We ran DFT-PBEsol on cubic K2TeCl6 (Fm-3m) and found that its mean electron mass is 0.51 m_e.